Simulation summary

1. Ca2Bi2O7 (No. 152), (10-11) slab: DFT (r2SCAN) (remark: may be polar) surface energy 1.03 J/m²
2. HgBe2Te3 (No. 44), (100) slab: r²SCAN+rVV10 surface energy 0.40 J/m²
3. HoWO4Br (No. 2), (1-20) slab: DFT (r2SCAN) surface energy 0.43 J/m²
4. Heusler Fe2TiSn (No. 225), (100) slab: r²SCAN+rVV10 surface energy 1.95 J/m²
5. Li2BeSiSe4 (No. 82), (301) slab: DFT (r2SCAN) surface energy 0.50 J/m²
6. η-Ta2N3 (Pnma), (100) surface: DFT (r2SCAN) surface energy 1.77 J/m²
7. Cu3Ti4Te8 (P-3m1), (20-21) surface: DFT (r2SCAN) surface energy 0.38 J/m²
8. Cd3BeS4 (No. 121), (110) slab: DFT (r2SCAN) surface energy 0.50 J/m²
9. orthorhombic yttrium orthoferrite, (100) slab: r²SCAN+U surface energy 1.36 J/m²
10. Pt2GaGe3 (No. 224), (211) slab: DFT (r2SCAN) surface energy 1.01 J/m²
11. Ga3Al4SbAs4P2 (No. 44), (110) slab: DFT (r2SCAN) surface energy 0.92 J/m²
12. Ni5Ge3 (No. 166), (10-17) slab, treated as non-magnetic: DFT (r2SCAN) surface energy 0.79 J/m²
13. Ni2V2O7 (nickel pyrovanadate) (No. 14), (010) slab: r²SCAN+U surface energy 0.72 J/m²
14. NaAgBeSiS4 (No. 82), (112) slab: DFT (r2SCAN) surface energy 0.44 J/m²
15. ThNi3 (No. 63), (010) slab, treated as non-magnetic: r²SCAN+rVV10 surface energy 1.03 J/m²
16. Bi8In3IrTa3SbO28 (No. 1), (011) slab: DFT (r2SCAN) (remark: may be polar) surface energy 0.83 J/m²
17. Na3RhAu2Sn3 (No. 189), (11-20) slab: DFT (r2SCAN) surface energy 0.65 J/m²
18. ZrNiSb (Pnma), (210) surface, no spin: DFT (r2SCAN) surface energy 1.34 J/m²
19. La3NbO7 (No. 63), (101) slab: DFT (r2SCAN) (remark: may be polar) surface energy 1.07 J/m²
20. Ti9GeAs8 (No. 187), (20-21) slab: r²SCAN+rVV10 surface energy 1.77 J/m²
21. MgBe2S3 (No. 9), (22-1) slab: DFT (r2SCAN) surface energy 0.81 J/m²
22. Cs4Rb8Cu12V7SbO32 (No. 160), (0001) slab: DFT (r2SCAN) surface energy 0.35 J/m²
23. Sc3GeS2 (No. 71), (105) slab: DFT (r2SCAN) surface energy 0.85 J/m²
24. InAl2Cl7 (No. 5), (10-1) slab: DFT (r2SCAN) surface energy 0.07 J/m²
25. LaDyAl2O6 (No. 155), (11-20) slab: DFT (r2SCAN) surface energy 1.54 J/m²
26. MgGa2Te4 (No. 82), (101) slab: DFT (r2SCAN) (remark: may be polar) surface energy 0.38 J/m²
27. Mo7C6 (Imm2), (001) surface: DFT (PBEsol) surface energy 1.66 J/m²
28. PdIn14Ge6S28 (P-1), (010) surface: DFT (r2SCAN) surface energy 0.30 J/m²
29. Ti2MoSi (No. 216), (331) slab: DFT (r2SCAN) surface energy 1.96 J/m²
30. K3BaTcSb3F24 (No. 25), (110) slab: DFT (r2SCAN) surface energy 0.54 J/m²
31. HfTi2Si6 (No. 63), (021) slab: DFT (r2SCAN) surface energy 1.67 J/m²
32. HgTiO3 (mercury titanate) (No. 167), (10-14) slab: DFT (r2SCAN) surface energy 0.76 J/m²